Simulation summary

1. triclinic C42H24N16Se2 in P-1, no. 2: r2SCAN+D3(BJ) average volume per atom 11 Å^3/atom
2. rhombohedral ordered Sn0.5Ge0.2Si0.3 in R3m, no. 160: LDA density of electronic states g(E) within roughly 0.2 eV on either side of the Fermi level 0.086 states/eV per atom